Calculated properties

[transition-state theory with Eckart tunneling on ωB97M-V//ωB97X-D3(BJ)] gas-phase reaction HF + Si(OH)3(Si(OH)3) → SiH(OH)3 + SiF(OH)3, second reactant: a molecular model of an oxygen vacancy, which is an Si-Si bond; surface modeled: silica (remark: not checked against measurements): log10 of the reaction probability per collision (100 °C, high-pressure limit) = -18.7, log10 of the reaction probability per collision (200 °C, high-pressure limit) = -15.7, log10 of the reaction probability per collision (300 °C, high-pressure limit) = -13.8, log10 of the reaction probability per collision (400 °C, high-pressure limit) = -12.4